According to r2SCAN+U+rVV10, CoSbO2(PO4) (P2/c) has a cell volume per atom of 11.8 A^3/atom. According to r2SCAN meta-GGA, the (110) surface plane of MnBe (Pm-3m) has a surface energy of 2.50 J m⁻². According to r2SCAN meta-GGA, TiFeAl (I4mm) has a ρ of 5.16 g/cm3, a ΔE vs. competing phases of 79 meV per atom, an atomisation energy per atom of 4.60 eV/atom and an electronic density of states at the Fermi level N(E_F) of 0.44 per eV per atom. At the DFT (PBEsol) level, Ca2FeRh4B4 (Fmmm) shows a cell volume per atom of 12.9 A^3/atom. At the r2SCAN meta-GGA level, Hf5Nb3 (Pmma) shows a heat of formation of 0.01 eV/atom. At the r2SCAN+rVV10 level, Ga2S9 (Aea2) shows a ρ of 2.59 g/cm3 and an atomisation energy per atom of 3.38 eV/atom. According to r2SCAN+rVV10, TiMn3RuP4 (C2/m) has a magnetization M of 0.00 Bohr magnetons per atom. At the r2SCAN+U level, V2O3 (vanadium trioxide) (P-1) shows a ρ of 4.79 g/cm3 and a ΔE vs. competing phases of 29 meV per atom. When V2O3 (corundum, R-3c) is measured, the density is 4.87 g/cm³ (given as specific gravity).